DFT results

1. La2Rh5Zn2Sn [P4/mbm]: DFT-r2SCAN DOS at the Fermi level 0.43 per eV per atom
2. La2AgAl3 [P6_3/mmc]: DFT-r2SCAN DOS at the Fermi level 0.52 per eV per atom
3. V3As2 [P4/m]: DFT-r2SCAN DOS at the Fermi level 0.43 per eV per atom
4. Y4SbAs2Te [P2/m]: r2SCAN+rVV10 DOS at the Fermi level 0.24 per eV per atom
5. BaCuSi2 [Pmmn]: DFT-r2SCAN DOS at the Fermi level 0.31 per eV per atom
6. GeSbS [C2/m]: r2SCAN+rVV10 DOS at the Fermi level 0.17 per eV per atom
7. MnAuInTe3 [Cmcm]: r2SCAN+rVV10 DOS at the Fermi level 0.31 per eV per atom
8. LaCu2Al4 [Pnma]: DFT-r2SCAN DOS at the Fermi level 0.27 per eV per atom